Simulation summary

rutile GeO2 in P42/mnm, Ag migration by the interstitial mechanism, path: the lowest for long-range travel along one line, charge +2 | DFT-PBEsol (remark: the supercell may bias an open shell's anisotropy; not checked against measurements) | strain derivative of the migration barrier for biaxial strain in the (001) plane (tensile positive) 2 meV/% | strain coefficient of the migration energy under uniaxial tension along [100] 1 meV/%